Crystal	Case	Functional	Remark	ΔE vs. 0.75 rocksalt SrO + 0.25 wurtzite BeO [meV per formula unit]
rocksalt SrO with 4 Sr replaced by Be in a supercell of 16 formula units	single SQS, relaxed to zero stress	r2SCAN+rVV10	not checked against measurements	286.9